Computed values

When Co_5/ZrN(100) (clean surface) (most stable 3D or vertical isomer) is calculated with r2SCAN+rVV10, the shortest Co-Co distance within the cluster is 2.28 Å, the shortest distance to a surface N atom is 1.92 Å, the net Bader charge on the cluster is -0.97 e, the net Hirshfeld spin moment on the cluster is 9.1 μB and the adhesion energy against the free cluster frozen in this shape (positive if bound) is 9.11 eV.

When Co_4 cluster on α-cristobalite SiO2(101) functionalized with F at 4.9 per nm² (most stable 3D or vertical isomer) is calculated with r2SCAN+rVV10, the shortest Co-Co distance within the cluster is 2.26 Å, the shortest distance to a surface O atom is 1.99 Å, the net Bader charge on the cluster is 0.92 e, the net Hirshfeld spin moment on the cluster is 7.8 μB and the adhesion energy against the free cluster frozen in this shape (positive if bound) is 1.47 eV.